## hexagonal lanthanum(III) oxide in #164, Hf_La-Hf_La, charge +1, spin 1/2, about C1 symmetry, nucleus: La with 7 O at 2.38 to 2.73 Å, 3.99 Å from the atom with the most spin
PBEsol on HSE06 geometries results
remark: this charge is never the stable one; the isotropic part lacks core polarization
isotropic HFCC for lanthanum-139: 23.7 MHz
anisotropic HF constant b of ¹³⁹La (defined by A∥ = a + 2b): -0.47 MHz